When hexagonal Pd2Ge (wavelength: 555, thickness: 200) is calculated with PBEsol, the yellowness (b*) is 6, the C* value in CIELAB colour space is 7, the fraction of incident solar radiation absorbed by a flat surface is 44 %, the visible light transmittance of a film 200 nm thick is 0.00 %, the width of the energy window where the principal components of Re ε differ in sign is 0.00 eV and the difference in reflectivity between polarization directions at a wavelength of 555 nm is 7 points. When CuInSeS (I212121) is calculated with r2SCAN, the cell volume per atom is 23 Å³ per atom.